Computed values

* gas-phase dissociation SiH2(tBu) → SiH(tBu) + H: r2SCAN-D4//ωB97X-D3(BJ) (remark: not checked against measurements) D_0 3.08 eV
* rearranged form of amorphous SiO2 with OH, recoil ejection of H from the surface, kick along the outward normal to the H atom, which has 1 H-O bond to the surface and is outermost, 1.45 nm² cell at 0 K: r2SCAN molecular dynamics (remark: not checked against measurements; a learned potential made the glass; from the kinematics of one elastic head-on hit from behind, so not a sputtering threshold) minimum He ion energy needed to transfer the threshold recoil energy 10.7 eV, minimum Ne ion energy needed to transfer the threshold recoil energy 38.0 eV, minimum Ar ion energy needed to transfer the threshold recoil energy 71.7 eV, minimum Kr ion energy needed to transfer the threshold recoil energy 146 eV, minimum Xe ion energy needed to transfer the threshold recoil energy 228 eV, threshold incident electron energy Eth for knock-on ejection 3.15 keV
* unsupported (001) nanosheet comprising 6 cationic layers of orthorhombic Pca21-Hf0.5Zr0.5O2, polar c axis, alternating Hf/Zr planes, Cl⁻ and H⁺ added to the positive and negative faces respectively, 1 of each per 26 Å² surface cell: r2SCAN+rVV10 (remark: not checked against measurements; sensitive to the arrangement of H; the k-mesh can miss a band edge) electron affinity (EA) based on the bulk conduction band edge, on the face with positive polarisation charge 2.61 eV, electron affinity (EA) based on the bulk conduction band edge, on the face with negative polarisation charge 2.19 eV
* aqueous cleavage of the Hf-O bond of Hf(OH)3-OAl(OH)2(H2O) (a cluster model of doped or mixed HfO2) by F⁻, 3 additional explicit waters, etchant concentration 1 mol/L, via initial coordination of the entering group to the metal: ωB97M-V/SMD//B3LYP-D4 (remark: this method missed its lab check; the metal has fewer neighbors than in many solids, so may react far more easily than its film; the metal may hold too few waters; ωB97M-V's barriers on metals are below measured ones; forms with a further bridge, which can be much lower, were left out) Gibbs free energy barrier at 25 °C (largest rise from the reactants or any preceding minimum) 57.0 kJ/mol, log₁₀(k_TST/s⁻¹) per bond (25 °C, [etchant] = 1 M) 2.8
* pristine ruthenium (0001) substrate, O atom (in OH; bonded to H, and to 3 Ru of the surface) of the adsorbed product of the step H2O → OH* + H* (H2O dissociates at a bond to H), adsorbate coverage of 0.99 per nm²: r2SCAN+rVV10 (remark: the product may have lower forms) d_O-H 0.96 Å, distance from O to the nearest surface Ru atom 2.17 Å, O-Ru bond length to surface (max) 2.18 Å, height along the surface normal, measured from the adsorbate-free slab's topmost heavy atom 1.5 Å
* underdense amorphous InGaZnO4 of density 5.53 g/cm³, Zn atom (bonded to 4 O; 3.03 Å from the defect) at interstitial H (charge +1; as a hydroxyl; nearest metals Zn at 2.5 Å, Ga at 2.5 Å, Zn at 2.5 Å, Ga at 2.7 Å and Zn at 3.0 Å): LAK on r2SCAN geometries (remark: such values missed their lab check; a learned potential made the glass) ⁶⁷Zn NMR quadrupolar coupling parameter C_Q 20.2 MHz
* *Al(CH3)2F → *Al(CH3)2 + *F over Mo(110): RPBE//rev-vdW-DF2 (remark: this method puts whole depositions too far uphill; a pose with a barely broken bond is lower) ΔrE for separately adsorbed species 0.42 eV
* free pair of neutral molybdenum atoms, ΔE = E_pair − ΣE_atom, lowest electronic state identified: scalar-relativistic ωB97M-V (remark: not checked against measurements) interaction energy ΔE_int at 1.3 Å 33.17 eV, interaction energy ΔE_int at 1.4 Å 17.11 eV, interaction energy ΔE_int at 1.5 Å 7.655 eV, interaction energy ΔE_int at 1.6 Å 2.391 eV, interaction energy ΔE_int at 1.8 Å -1.519 eV, interaction energy ΔE_int at 2 Å -2.140 eV
* (110) surface of RuAl with 1.0 terrace Br per nm², etch step *AlBr + *Br → AlBr2(g) (the Al is an adatom, and takes Br from the terrace), cell area 1.00 nm²: r2SCAN+rVV10 (remark: not checked against measurements; its electronic state is in doubt; r2SCAN+rVV10's magnetism here may be an artefact; the open-shell product is less sure) E_des of the gaseous product 3.83 eV
* zinc-blende SiGe, B interstitial, chemically ordered alloy, total spin moment of 0 μ_B in the +1 charge state and 1 μ_B in the 0 charge state, with the +1 state in a metastable geometry: HSE06 + one-dimensional multiphonon theory (remark: one charge is never the lowest (negative U); from an extrapolated curve; such values missed their lab check badly, and real capture can be far faster) direct multiphonon hole capture cross-section at room temperature, charge state 0 7.5e-17 cm², direct multiphonon hole capture cross-section at 150 K, charge state 0 4.7e-18 cm², direct multiphonon hole capture cross-section at 450 K, charge state 0 2e-16 cm², direct multiphonon rate coefficient for hole capture at room temperature into the defect with initial charge q = 0 1.3e-09 cm³/s, local Arrhenius activation energy of the cross-section for capturing a hole at charge 0, near 300 K 0.08 eV
* aluminum–zirconium neutral-atom pair in isolation, ΔE = E_pair − ΣE_atom, lowest electronic state identified: scalar-relativistic PBE0 (remark: not checked against measurements) interaction energy ΔE_int at 1.1 Å 70.70 eV, interaction energy ΔE_int at 1.2 Å 46.50 eV, interaction energy ΔE_int at 1.3 Å 30.46 eV, interaction energy ΔE_int at 1.4 Å 20.01 eV, interaction energy ΔE_int at 1.5 Å 13.15 eV, interaction energy ΔE_int at 1.6 Å 8.457 eV
* PtSi (Pnma), Si-site B: RPBE (remark: not checked against measurements; the crystal distorts easily, so it may depend on the cell) formation energy relative to the most stable B site in the extreme Pt-rich limit, where a native defect has zero formation energy 0.00 eV, formation energy relative to the most stable B site in the extreme Si-rich limit, where a native defect has zero formation energy 0.59 eV, formation energy above that of the most favorable B site, for chemical potentials at the middle of their allowed range 0.01 eV